DFT results

[ωB97M-V//ωB97X-D3(BJ)] gaseous Cr(CO)3(NH3), name: amminetricarbonylchromium (remark: not checked against measurements): AEA = 0.43 eV
[r2SCAN-D4//ωB97X-D3(BJ)] gaseous Hf(vinyl)(NMe2)3, name: tris(dimethylamido)(vinyl)hafnium (remark: not checked against measurements; the ion is at best metastable): AEA = -0.15 eV, VDE (anion) = 0.42 eV